Calculated properties

* Cl$_2$HfI$_2$ (space group P2/c): r2SCAN+rVV10 zz component of the Hf electric-field-gradient tensor in its principal axis system 3.16 ×10²¹ V/m², η of the EFG at Hf 0.65, unsigned quadrupole coupling constant (QCC) of Hf 257 MHz, highest nuclear quadrupole resonance frequency of hafnium 52.6 MHz, zz component of the I electric-field-gradient tensor in its principal axis system 18.3 ×10²¹ V/m², η of the EFG at I 0.51
* NiCu (space group Pnma): r2SCAN meta-GGA zz component of the Ni electric-field-gradient tensor in its principal axis system -1.41 ×10²¹ V/m², η of the EFG at Ni 0.58, unsigned quadrupole coupling constant (QCC) of Ni 5.51 MHz, highest nuclear quadrupole resonance frequency of nickel 2.91 MHz, zz component of the Cu electric-field-gradient tensor in its principal axis system 0.58 ×10²¹ V/m², η of the EFG at Cu 0.61
* LaYPdPt (space group Amm2): r2SCAN meta-GGA zz component of the La electric-field-gradient tensor in its principal axis system 4.50 ×10²¹ V/m², η of the EFG at La 0.02, unsigned quadrupole coupling constant (QCC) of La 22.4 MHz, highest nuclear quadrupole resonance frequency of lanthanum 4.80 MHz, zz component of the Y electric-field-gradient tensor in its principal axis system 3.51 ×10²¹ V/m², η of the EFG at Y 0.01
* As$_2$O$_8$ScTl$_3$ (space group P$\bar{3}$m1): r2SCAN meta-GGA zz component of the Sc electric-field-gradient tensor in its principal axis system 1.13 ×10²¹ V/m², η of the EFG at Sc 0.00, unsigned quadrupole coupling constant (QCC) of Sc 6.00 MHz, highest nuclear quadrupole resonance frequency of scandium 1.29 MHz, zz component of the As electric-field-gradient tensor in its principal axis system -5.45 ×10²¹ V/m², η of the EFG at As 0.00
* HfMg$_{14}$Y (space group Amm2): r2SCAN meta-GGA zz component of the Hf electric-field-gradient tensor in its principal axis system -1.47 ×10²¹ V/m², η of the EFG at Hf 0.76, unsigned quadrupole coupling constant (QCC) of Hf 120 MHz, highest nuclear quadrupole resonance frequency of hafnium 24.1 MHz
* CuGeSe$_4$Zn$_2$ (space group I$\bar{4}$2m): r2SCAN meta-GGA zz component of the Cu electric-field-gradient tensor in its principal axis system 0.82 ×10²¹ V/m², η of the EFG at Cu 0.00, unsigned quadrupole coupling constant (QCC) of Cu 4.36 MHz, highest nuclear quadrupole resonance frequency of copper 2.18 MHz, zz component of the Zn electric-field-gradient tensor in its principal axis system 0.44 ×10²¹ V/m², η of the EFG at Zn 0.00
* AsCl$_6$Fr$_2$Rb (space group Fm$\bar{3}$m): r2SCAN+rVV10 zz component of the Fr electric-field-gradient tensor in its principal axis system 0.00 ×10²¹ V/m², zz component of the Rb electric-field-gradient tensor in its principal axis system 0.00 ×10²¹ V/m², zz component of the As electric-field-gradient tensor in its principal axis system 0.00 ×10²¹ V/m², zz component of the Cl electric-field-gradient tensor in its principal axis system 12.1 ×10²¹ V/m², η of the EFG at Cl 0.00, unsigned quadrupole coupling constant (QCC) of Cl 23.9 MHz
* Mo3Cr3C (space group Fd-3m): r2SCAN meta-GGA zz component of the Mo electric-field-gradient tensor in its principal axis system 4.68 ×10²¹ V/m², η of the EFG at Mo 0.56, unsigned quadrupole coupling constant (QCC) of Mo 2.49 MHz, highest nuclear quadrupole resonance frequency of molybdenum 0.708 MHz, zz component of the C electric-field-gradient tensor in its principal axis system 0.04 ×10²¹ V/m²
* Co3Ga2Ge (space group Cmmm): r2SCAN meta-GGA zz component of the Ga electric-field-gradient tensor in its principal axis system 0.95 ×10²¹ V/m², η of the EFG at Ga 0.56, unsigned quadrupole coupling constant (QCC) of Ga 3.93 MHz, highest nuclear quadrupole resonance frequency of gallium 2.07 MHz, zz component of the Ge electric-field-gradient tensor in its principal axis system -2.50 ×10²¹ V/m², η of the EFG at Ge 0.41
* CaCuGa$_2$Pt (space group P4/nmm): r2SCAN meta-GGA zz component of the Ca electric-field-gradient tensor in its principal axis system 1.54 ×10²¹ V/m², η of the EFG at Ca 0.00, unsigned quadrupole coupling constant (QCC) of Ca 1.52 MHz, highest nuclear quadrupole resonance frequency of calcium 0.325 MHz, zz component of the Cu electric-field-gradient tensor in its principal axis system 3.94 ×10²¹ V/m², η of the EFG at Cu 0.00
* BaCo$_6$Ga$_{12}$ (space group R$\bar{3}$m): r2SCAN meta-GGA zz component of the Ba electric-field-gradient tensor in its principal axis system 3.71 ×10²¹ V/m², η of the EFG at Ba 0.00, unsigned quadrupole coupling constant (QCC) of Ba 21.2 MHz, highest nuclear quadrupole resonance frequency of barium 10.6 MHz, zz component of the Co electric-field-gradient tensor in its principal axis system -0.65 ×10²¹ V/m², η of the EFG at Co 0.64
* Ba$_2$PdSb$_2$ (space group C2/m): r2SCAN+rVV10 zz component of the Pd electric-field-gradient tensor in its principal axis system -7.85 ×10²¹ V/m², η of the EFG at Pd 0.98, unsigned quadrupole coupling constant (QCC) of Pd 125 MHz, highest nuclear quadrupole resonance frequency of palladium 33.2 MHz
* Br$_8$K$_3$SnTl$_3$ (space group R$\bar{3}$m): r2SCAN+rVV10 zz component of the Sn electric-field-gradient tensor in its principal axis system 0.185 ×10²¹ V/m², η of the EFG at Sn 0.00
* arsenopyrite-type P$_2$Rh (space group P2$_1$/c): r2SCAN meta-GGA zz component of the Rh electric-field-gradient tensor in its principal axis system 7.80 ×10²¹ V/m², η of the EFG at Rh 0.91
* Ba$_2$NPZn (space group P2$_1$/m): r2SCAN+rVV10 zz component of the Zn electric-field-gradient tensor in its principal axis system 15.1 ×10²¹ V/m², η of the EFG at Zn 0.51, unsigned quadrupole coupling constant (QCC) of Zn 44.5 MHz, highest nuclear quadrupole resonance frequency of zinc 12.8 MHz, zz component of the P electric-field-gradient tensor in its principal axis system 2.60 ×10²¹ V/m², η of the EFG at P 0.64
* Hf$_3$MnZr$_2$ (space group Cmmm): r2SCAN meta-GGA zz component of the Zr electric-field-gradient tensor in its principal axis system 7.38 ×10²¹ V/m², η of the EFG at Zr 0.56, unsigned quadrupole coupling constant (QCC) of Zr 31.4 MHz, highest nuclear quadrupole resonance frequency of zirconium 8.94 MHz, zz component of the Mn electric-field-gradient tensor in its principal axis system 2.82 ×10²¹ V/m², η of the EFG at Mn 0.14
* CTa$_2$Te$_2$ (space group P$\bar{3}$m1): r2SCAN+rVV10 zz component of the Te electric-field-gradient tensor in its principal axis system -14.2 ×10²¹ V/m², η of the EFG at Te 0.00
* SrMnZr2N4 (space group Cmcm): r2SCAN meta-GGA zz component of the Sr electric-field-gradient tensor in its principal axis system -5.38 ×10²¹ V/m², η of the EFG at Sr 0.08, unsigned quadrupole coupling constant (QCC) of Sr 39.7 MHz, highest nuclear quadrupole resonance frequency of strontium 6.61 MHz, zz component of the Mn electric-field-gradient tensor in its principal axis system 2.36 ×10²¹ V/m², η of the EFG at Mn 0.97
* C$_2$H$_{12}$N$_6$O$_8$S$_2$Zn (space group I$\bar{4}$2d): r2SCAN+rVV10 zz component of the Zn electric-field-gradient tensor in its principal axis system 5.22 ×10²¹ V/m², η of the EFG at Zn 0.00, unsigned quadrupole coupling constant (QCC) of Zn 15.4 MHz, highest nuclear quadrupole resonance frequency of zinc 4.62 MHz, zz component of the C electric-field-gradient tensor in its principal axis system 2.78 ×10²¹ V/m², η of the EFG at C 0.02
* F$_8$PaTl$_3$ (space group Pm$\bar{3}$m): r2SCAN meta-GGA zz component of the Tl electric-field-gradient tensor in its principal axis system 7.33 ×10²¹ V/m², η of the EFG at Tl 0.00, zz component of the Pa electric-field-gradient tensor in its principal axis system 0.00 ×10²¹ V/m², zz component of the F electric-field-gradient tensor in its principal axis system 4.81 ×10²¹ V/m², η of the EFG at F 0.00
* Ag$_2$F$_{12}$OZr$_3$ (space group R$\bar{3}$m): r2SCAN meta-GGA zz component of the Zr electric-field-gradient tensor in its principal axis system -6.88 ×10²¹ V/m², η of the EFG at Zr 0.57, unsigned quadrupole coupling constant (QCC) of Zr 29.3 MHz, highest nuclear quadrupole resonance frequency of zirconium 8.32 MHz, zz component of the O electric-field-gradient tensor in its principal axis system 0.169 ×10²¹ V/m², η of the EFG at O 0.00
* Ag$_3$Au$_6$In (space group P2$_1$/m): r2SCAN meta-GGA zz component of the In electric-field-gradient tensor in its principal axis system -4.24 ×10²¹ V/m², η of the EFG at In 0.65, unsigned quadrupole coupling constant (QCC) of In 79.2 MHz, highest nuclear quadrupole resonance frequency of indium 12.7 MHz
* Y2MgFeC (space group P4/mmm): r2SCAN meta-GGA zz component of the Y electric-field-gradient tensor in its principal axis system -16.0 ×10²¹ V/m², η of the EFG at Y 0.34, zz component of the Mg electric-field-gradient tensor in its principal axis system -0.62 ×10²¹ V/m², η of the EFG at Mg 0.00, unsigned quadrupole coupling constant (QCC) of Mg 3.00 MHz, highest nuclear quadrupole resonance frequency of magnesium 0.901 MHz
* Sr2ZnGe2O7 (space group P-421m): r2SCAN meta-GGA zz component of the Sr electric-field-gradient tensor in its principal axis system -6.34 ×10²¹ V/m², η of the EFG at Sr 0.12, unsigned quadrupole coupling constant (QCC) of Sr 46.8 MHz, highest nuclear quadrupole resonance frequency of strontium 7.79 MHz, zz component of the Zn electric-field-gradient tensor in its principal axis system 2.10 ×10²¹ V/m², η of the EFG at Zn 0.00